DFT results

V5Se2 (I4/mmm)
functional: MACE-MPA-0 (machine-learned potential)
remark: doubtful: it includes the strain energy of another functional's geometry
formation energy: -0.36 eV atom⁻¹

tetragonal Sc4Ru3Pd (I41/amd, no. 141)
functional: LDA
remark: doubtful: it includes the strain energy of another functional's geometry
formation energy: -0.67 eV atom⁻¹

monoclinic ordered LiSrAs0.75P0.25 (Pm, no. 6), at 2 GPa
functional: BEEF-vdW
CBM effective mass: 0.51 m₀

NbMn2Te6 (C2/m), +1.6% biaxial strain in the (010) plane
functional: HSEsol
calculated bandgap energy: 0.00 eV

hexagonal InAl2C (P63/mmc, no. 194), at 2 GPa
functional: optB88-vdW
volume per atom: 15.1 Å³/atom

hexagonal Na2TaVS4 (P-6m2, no. 187)
functional: GGA-PBEsol
onset of the high-absorption region (α ≥ 10/μm): 1.337 eV
spectral reflectance at 589 nm: 37.70 %
real refractive index (589 nm): 2.757
k at 589 nm: 1.894
real refractive index (193 nm): 2.142
k at 193 nm: 1.694

orthorhombic Ba3ZrTi2O9 (Pmm2, no. 25), +1% biaxial strain in the (010) plane
functional: r²SCAN
volume per atom: 13.9 Å³/atom

Hf2VS4Te2 (Cm)
functional: HSE06+D3(BJ)
total magnetic moment per atom: 0.20 μB per atom